First-principles data

MgMnSi (100) surface (#129), film thickness 7.6 Å by LDA -> magnetic moment 0.8 μB/atom
CrCo5, thin film exposing the (100) face, t_film ≈ 7 Å, surface ∥ parent {110}_cubic by BEEF-vdW (remark: doubtful) -> magnetic moment 0.9 μB/atom
VCo4Ga3, (100) film, about 8 Å thick ({110} on the underlying cubic axes) by r2SCAN (remark: doubtful) -> magnetic moment 0.2 μB/atom
Co2PdNi2 (#139) by r2SCAN -> magnetic moment 1.1 μB/atom
FeCo3Ni4 (11-20) surface (#160), film thickness 4.9 Å by r2SCAN -> magnetic moment 1.5 μB/atom
Mn2Fe2Pd3Ni (F222) by BEEF-vdW -> magnetic moment 1.9 μB/atom
CoNi7 (#225) by MS0 -> magnetic moment 0.9 μB/atom
Fe6NiPtN2 (Fm-3m) by r2SCAN -> magnetic moment 1.8 μB/atom
La3CeCu2O8 (#38) by HSE06 -> magnetic moment 0.0 μB/atom
FeAu4 (001) surface (#139), film thickness 9.9 Å by PBEsol -> magnetic moment 0.6 μB/atom
Ca2RuAlO6 (Fm-3m) by HSE06 (remark: not the ground state) -> magnetic moment 0.3 μB/atom
Co3PtNi2, thin film exposing the (100) face, film thickness ~11 Å, plane indexed on the ordered lattice, Pd replacing the outermost Ni atoms by PBEsol -> magnetic moment 1.1 μB/atom
NbFe (#221) by LDA -> magnetic moment 0.5 μB/atom
Cs4RuO4 (C2/m), (010) surface, 6.6 Å film by r2SCAN -> magnetic moment 0.2 μB/atom
LaYCu4O8 (#82) by BLYP (remark: doubtful: the run may have ended in a false, metastable or unconverged electronic or spin state) -> magnetic moment 0.0 μB/atom
CoPd4Al5 (P4/mmm) by HSE06 -> magnetic moment 0.1 μB/atom